formula, space group, case, theory, result
half-Heusler LiAlSn, F-43m, -, GGA-PBEsol, minimum optical phonon frequency ω_min at the Γ point (imaginary modes negative) 260.3 cm⁻¹
SrCu2O2, I41/amd, +1.6% uniaxial strain along [110], r2SCAN+D4, minimum optical phonon frequency ω_min at the Γ point (imaginary modes negative) 55.72 cm⁻¹; direction-averaged n(0) 2.363
Bi4Sb2Se3, P-3m1, -, r2SCAN+D3(BJ), minimum optical phonon frequency ω_min at the Γ point (imaginary modes negative) -35.69 cm⁻¹
MgZn2Se3, Cmc21, -, r²SCAN, minimum optical phonon frequency ω_min at the Γ point (imaginary modes negative) 55.33 cm⁻¹; average high-frequency dielectric constant 5.495; direction-averaged n(0) 2.344
magnesium gallium selenide, P-42m, -, PBEsol+D3, minimum optical phonon frequency ω_min at the Γ point (imaginary modes negative) 73.16 cm⁻¹
Ca3Zn2Ga, P4/mmm, -0.5% biaxial strain in the (100) plane, r²SCAN, minimum optical phonon frequency ω_min at the Γ point (imaginary modes negative) 85.67 cm⁻¹
Cd4SnTe5, R-3m, -, LDA, minimum optical phonon frequency ω_min at the Γ point (imaginary modes negative) 33.15 cm⁻¹
HfSiC2, P63mc, at 2.5 GPa, r²SCAN, minimum optical phonon frequency ω_min at the Γ point (imaginary modes negative) 49.21 cm⁻¹
LiLuSTe, P3m1, -, HSE, minimum optical phonon frequency ω_min at the Γ point (imaginary modes negative) 87.55 cm⁻¹
Pt2AgGa2, P-3m1, on the lattice of Pt2ZnGa2, HSE, minimum optical phonon frequency ω_min at the Γ point (imaginary modes negative) 84.99 cm⁻¹
LiInTe2, P-3m1, -0.75% uniaxial strain along [11-20], GGA-PBEsol, minimum optical phonon frequency ω_min at the Γ point (imaginary modes negative) 85.99 cm⁻¹
CuGaI4, I-4, -, GGA-PBEsol, minimum optical phonon frequency ω_min at the Γ point (imaginary modes negative) 36.58 cm⁻¹